Simulation summary

At the r²SCAN level, the Rh-C pair (Rh on Cu's site and interstitial C) in Cu (Fm-3m) (108-site supercell, 1.87 Å apart, sharing 4 host neighbours, C beside 5 Cu) shows a shortest C-Cu interatomic distance of 1.90 angstrom.